{"compound": "4H-silicon carbide", "space_group": "P63mc", "system": "Sb substitutional on C (Sb_{C}), polytype 4H, site C_h, q = +1, carrier scattering excluded, direction-averaged", "method": "r2SCAN + T-matrix and Boltzmann transport", "remark": "this method missed its lab check on dopants that give free carriers; the defect's scattering is probably a little low", "lattice heat conductivity for 1 × 10¹⁷ defects per cubic centimetre at 300 K [W/(m·K)]": 422, "lattice component of the thermal conductivity at 300 K with 1 × 10¹⁸ defects per cm³ [W/(m·K)]": 388, "phonon thermal conductivity at 300 K and a defect density of 1 × 10¹⁹ cm⁻³ [W/(m·K)]": 296, "lattice contribution to the thermal conductivity at 300 K with 1 × 10²⁰ defects per cm³ [W/(m·K)]": 146}